| Formula | Symmetry | Theory | Result |
|---|---|---|---|
| In$_{6}$MgSr | Amm2 | r²SCAN | Bader partial charge averaged over Sr sites 1.32 e; Bader partial charge averaged over Mg sites 1.37 e; Bader partial charge averaged over In sites -0.45 e |
| Ni$_{2}$Co | C2/m | r²SCAN | 46 component of the elastic stiffness tensor in Voigt notation -42.0 GPa |